Simulation summary

We ran RPBE on the (1 1 4) surface of CoPd7 intermetallic (I4/mmm) and found that its H adsorption energy (RPBE) is -0.40 eV, its *OH adsorption energy ΔE from RPBE is 0.46 eV and its RPBE adsorption energy of H relative to that of OH is -0.86 eV.
We ran RPBE on the (101) surface of InV3O9 (C2/c) (remark: relaxed again to a volume 9% larger than its try's) and found that its H adsorption energy (RPBE) is -0.54 eV.
When zirconium rhodium germanide (ZrRhGe) (Pnma) is calculated with RPBE, the H adsorption energy (RPBE) is -0.66 eV and the RPBE adsorption energy of H relative to that of CO is 1.06 eV.
When the (0 1 1) surface of CaAuSn intermetallic (Imm2) is calculated with RPBE, the H adsorption energy (RPBE) is -0.413 eV, the *CO adsorption energy ΔE from RPBE is -0.48 eV and the RPBE adsorption energy of H relative to that of CO is 0.06 eV.
When the (1 1 0) surface of nickel zirconium nitride (NiZr2N2) (I4/mmm) is calculated with RPBE, the H adsorption energy (RPBE) is -0.667 eV.
We ran RPBE on the bcc Nb (1 1 0) surface (slab: large) and found that its H adsorption energy (RPBE) is -0.78 eV.
We ran RPBE on the (0 0 1) surface of iridium tungsten oxide (IrWO6) (P21/c) (remark: relaxed again into space group Fm-3m, with a volume 8% larger than its try's) and found that its H adsorption energy (RPBE) is -1.49 eV.
When Zr6O (P-31c) is calculated with RPBE, the H adsorption energy (RPBE) is -0.994 eV.
When the Cu3Au-type MnNi3 (1 1 1) surface is calculated with RPBE, the H adsorption energy (RPBE) is -0.51 eV, the N adsorption energy (RPBE) is -0.18 eV and the hydrogen adsorption energy minus nitrogen adsorption energy calculated with the RPBE functional is -0.33 eV.
We ran RPBE on the (1 1 1) surface of TiZnGa2 intermetallic (P4/mmm) (slab: large) and found that its H adsorption energy (RPBE) is -0.19 eV, its S adsorption energy (RPBE) is -1.60 eV and its hydrogen adsorption energy minus sulfur adsorption energy calculated with the RPBE functional is 1.41 eV.
When ordered Mg1.5Zn1.5Ga4 (Immm) is calculated with RPBE (remark: relaxed again to a volume 9% larger than its try's), the H adsorption energy (RPBE) is 0.111 eV, the *CO adsorption energy ΔE from RPBE is -0.28 eV and the RPBE adsorption energy of H relative to that of CO is 0.39 eV.
We ran RPBE on the bcc Fe (1 1 0) surface (Im-3m) and found that its H adsorption energy (RPBE) is -0.58 eV.
When the (1 1 4) surface of MnRu4Ga3 intermetallic (I4/mmm) is calculated with RPBE, the H adsorption energy (RPBE) is -0.566 eV.
We ran RPBE on the stannite Cu2HgSnSe4 (0 0 1) surface and found that its H adsorption energy (RPBE) is 0.77 eV, its *OH adsorption energy ΔE from RPBE is 1.50 eV and its RPBE adsorption energy of H relative to that of OH is -0.72 eV.
We ran RPBE on the ordered Mn3Ge0.5Si0.5 (1 1 2) surface (P4/mmm) and found that its H adsorption energy (RPBE) is -0.73 eV, its S adsorption energy (RPBE) is -2.16 eV and its hydrogen adsorption energy minus sulfur adsorption energy calculated with the RPBE functional is 1.43 eV.
We ran RPBE on the Zr5Sb3As (11-22) surface (P63/mcm) and found that its H adsorption energy (RPBE) is -0.86 eV.
We ran RPBE on the (20-1) surface of La4Co2Sn5 (C2/m) and found that its H adsorption energy (RPBE) is -0.74 eV.
We ran RPBE on the (2 1 0) surface of titanium platinum silicide (TiPtSi) (Pnma) (slab: large) and found that its H adsorption energy (RPBE) is -0.35 eV, its N adsorption energy (RPBE) is -1.41 eV and its hydrogen adsorption energy minus nitrogen adsorption energy calculated with the RPBE functional is 1.062 eV.
We ran RPBE on the orthorhombic Ti3Sn (0 1 0) surface and found that its H adsorption energy (RPBE) is -0.90 eV.
When the (1 1 0) surface of Pt2ZnAl intermetallic (Fm-3m) (slab: large) is calculated with RPBE, the H adsorption energy (RPBE) is -0.09 eV, the *CO adsorption energy ΔE from RPBE is -0.703 eV and the RPBE adsorption energy of H relative to that of CO is 0.61 eV.
We ran RPBE on the (0001) surface of SrNi3B (P6/mmm) and found that its H adsorption energy (RPBE) is -0.44 eV.
When the (0 1 0) surface of barium iridium oxide (BaIrO3) (C2/c) is calculated with RPBE, the H adsorption energy (RPBE) is -0.94 eV, the *CH3 adsorption energy ΔE from RPBE is 0.44 eV and the RPBE adsorption energy of H relative to that of CH3 is -1.38 eV.
When the L12 Co3Pt (1 1 1) surface (slab: large) is calculated with RPBE, the H adsorption energy (RPBE) is -0.40 eV, the S adsorption energy (RPBE) is -1.56 eV and the hydrogen adsorption energy minus sulfur adsorption energy calculated with the RPBE functional is 1.16 eV.
When the (2 0 1) surface of lithium titanium oxide (LiTi3O6) (Cm) is calculated with RPBE, the H adsorption energy (RPBE) is 0.18 eV.
When BaCu2Sb2 (I4/mmm) is calculated with RPBE, the H adsorption energy (RPBE) is 0.00 eV, the *OH adsorption energy ΔE from RPBE is -0.30 eV and the RPBE adsorption energy of H relative to that of OH is 0.30 eV.
When the (1 1 1) surface of samarium platinum boride (SmPt3B) (P4mm) is calculated with RPBE, the H adsorption energy (RPBE) is -0.45 eV, the S adsorption energy (RPBE) is -1.434 eV and the hydrogen adsorption energy minus sulfur adsorption energy calculated with the RPBE functional is 0.98 eV.
When the (110) surface of LiMg2Ga (Fm-3m) is calculated with RPBE, the H adsorption energy (RPBE) is -0.29 eV.
We ran RPBE on the (1 0 0) surface of hafnium zirconium carbide (HfZrC) (C2/m) and found that its H adsorption energy (RPBE) is -1.27 eV.
When the (0 0 1) surface of WAl intermetallic (P4/nmm) is calculated with RPBE, the H adsorption energy (RPBE) is 0.134 eV.
We ran RPBE on the antiperovskite Ti3TlC (1 0 0) surface and found that its H adsorption energy (RPBE) is -0.67 eV.
When the (11-20) surface of TiPtAl intermetallic (P63/mmc) (slab: large) is calculated with RPBE, the H adsorption energy (RPBE) is -0.616 eV.
We ran RPBE on the (1 1 1) surface of manganese boride (Mn23B6) (Fm-3m) and found that its H adsorption energy (RPBE) is -0.58 eV, its Cl adsorption energy (RPBE) is -1.60 eV and its hydrogen adsorption energy minus chlorine adsorption energy calculated with the RPBE functional is 1.02 eV.